Simulation summary

RPBE + transition-state theory with a kT/h prefactor predicts that a Si dangling bond (backed by three Si, a centre of the Pb family) near the interface of SiO2 on (001) silicon (0.9 Å into the Si from interface 1, total charge 0, reaction: Si-F + H2O → Si-OH + HF) (remark: one path at one site in one model; the products have a lower arrangement; not checked against measurements) has a decadic logarithm of the ZPVE-corrected rate constant of the reverse reaction in s⁻¹ at 125 °C of 4.1 and a decadic logarithm of the ZPVE-corrected rate constant of the reverse reaction in s⁻¹ at 400 °C of 7.9. r2SCAN+rVV10 + transition-state theory with a kT/h prefactor gives a near-interface Ge dangling bond with three Ge–Si back bonds in the SiO2/unstrained Si0.75Ge0.25(001) system (0.5 Å into the Si0.75Ge0.25 from interface 2, total charge 0, reaction: Ge• + NH3 → Ge-NH2 + H) (remark: one path at one site in one model; the bonds that change differ from those named; the released atom ends up bonded, not free; the products have a lower arrangement; not checked against measurements) a decadic logarithm of the ZPVE-corrected rate constant of the reverse reaction in s⁻¹ at 125 °C of 8.7 and a decadic logarithm of the ZPVE-corrected rate constant of the reverse reaction in s⁻¹ at 400 °C of 10.7.